{"formula": "α-Al2O3(0001) slab with a fluorinated surface holding 10.2 F per nm²", "case": "reaction Al* + 3 F* + SiBr4(g) → Al vacancy + AlF2Br(g) + SiFBr3(g) at a top Al atom (originally bonded to 3 F and 3 O), in a rebuilt form of the surface, 1.37 nm² cell", "xc": "ωB97M-V//r2SCAN+rVV10", "remark": "r2SCAN+rVV10 missed its lab check on which materials etch; the starting site has a lower form; the surface has many rebuilt forms, and lower ones may exist", "overall reaction energy, normalized per atom removed [eV]": 4.26}
{"formula": "α-AlF3(01-12) decorated with a single added AlF3 unit", "case": "reaction Al* + 3 F* + 2 Sn(acac)2(g) → AlF(acac)2(g) + 2 SnF(acac)(g) at the added Al atom (originally bonded to 5 F), 1.92 nm² cell", "xc": "rev-vdW-DF2//r2SCAN+rVV10", "remark": "r2SCAN+rVV10 missed its lab check on which materials etch", "overall reaction energy, normalized per atom removed [eV]": 1.46}
{"formula": "crystalline SnO2", "sg": "P42/mnm", "case": "etch reaction SnO2(s) + 4 HCOOH(g) → Sn(HCOO)4(g) + 2 H2O(g)", "xc": "ωB97M-V//r2SCAN+rVV10", "remark": "only r2SCAN+rVV10 has a lab check's verdict", "overall reaction energy, normalized per atom removed [eV]": 0.58}
{"formula": "bulk BaF2", "sg": "Fm-3m", "case": "etch reaction BaF2(s) + CH4(g) → BaF(CH3)(g) + HF(g)", "xc": "HSE06-D3(BJ)//r2SCAN+rVV10", "remark": "only r2SCAN+rVV10 has a lab check's verdict", "overall reaction energy, normalized per atom removed [eV]": 6.81}
{"formula": "crystalline ZnO", "sg": "P63mc", "case": "etch reaction ZnO(s) + 2 CH3OH(g) → Zn(OCH3)2(g) + H2O(g)", "xc": "RPBE//r2SCAN+rVV10", "remark": "only r2SCAN+rVV10 has a lab check's verdict", "overall reaction energy, normalized per atom removed [eV]": 1.20}
{"formula": "bulk iridium", "sg": "Fm-3m", "case": "etch reaction Ir(s) + 2 HCl(g) + PMe3(g) → IrCl2(PMe3)(g) + H2(g)", "xc": "RPBE//r2SCAN+rVV10", "remark": "only r2SCAN+rVV10 has a lab check's verdict", "overall reaction energy, normalized per atom removed [eV]": 0.64}
{"formula": "crystalline PbF2", "sg": "Fm-3m", "case": "etch reaction PbF2(s) + 2 Hhfac(g) → Pb(hfac)2(g) + 2 HF(g)", "xc": "RPBE//r2SCAN+rVV10", "remark": "only r2SCAN+rVV10 has a lab check's verdict", "overall reaction energy, normalized per atom removed [eV]": 1.34}
{"formula": "crystalline HfO2", "sg": "P21/c", "case": "etch reaction HfO2(s) + 4 CF3COOH(g) → Hf(CF3COO)4(g) + 2 H2O(g)", "xc": "HSE06-D3(BJ)//r2SCAN+rVV10", "remark": "only r2SCAN+rVV10 has a lab check's verdict", "overall reaction energy, normalized per atom removed [eV]": 1.01}
{"formula": "NiCl2(10-14) carrying one additional NiCl2 formula unit", "case": "reaction Ni* + 2 Cl* + PMe3(g) → NiCl2(PMe3)(g) at the added Ni atom (originally bonded to 4 Cl), 1.44 nm² cell", "xc": "ωB97M-V//r2SCAN+rVV10", "remark": "not checked against measurements; a structure isn't fully relaxed; another spin state is close in energy", "overall reaction energy, normalized per atom removed [eV]": 0.16}
{"formula": "GaF3(01-12) carrying one additional GaF3 formula unit", "case": "reaction Ga* + 3 F* + 3 HCl(g) → GaCl3(g) + 3 HF(g) at the added Ga atom (originally bonded to 6 F), 2.01 nm² cell", "xc": "HSE06-D3(BJ)//r2SCAN+rVV10", "remark": "r2SCAN+rVV10 missed its lab check on which materials etch", "overall reaction energy, normalized per atom removed [eV]": 1.14}
{"formula": "crystalline LaF3", "sg": "P-3c1", "case": "etch reaction LaF3(s) + 2 CH4(g) → LaF(CH3)2(g) + 2 HF(g)", "xc": "rev-vdW-DF2//r2SCAN+rVV10", "remark": "only r2SCAN+rVV10 has a lab check's verdict", "overall reaction energy, normalized per atom removed [eV]": 9.58}
{"formula": "bulk cobalt", "sg": "P63/mmc", "case": "etch reaction Co(s) + 2 HCl(g) + TMEDA(g) → CoCl2(TMEDA)(g) + H2(g) (TMEDA = tetramethylethylenediamine)", "xc": "RPBE//r2SCAN+rVV10", "remark": "only r2SCAN+rVV10 has a lab check's verdict", "overall reaction energy, normalized per atom removed [eV]": -0.50}